According to r2SCAN ΔSCF on r2SCAN+rVV10 geometries, a surface Co atom (bonded to 9 Co, and to 2 Si of the adsorbate; 0.1 Å above the adsorbate-free surface's top heavy atom) beside intact adsorbed Si2H6 on adsorbate-free Co(0001) (at a coverage of 1.19/nm²) (remark: its lab check passed, but had no case like this; partly dissociated, with a bond stretched by over 18%; its calibration, in a metal, may not carry over; at best metastable, as a reacted form is lower; about the mean of a spin-split line) has a Co 2p3/2 BE (vs. E_F, one-point calibration to experiment) of 778.49 eV.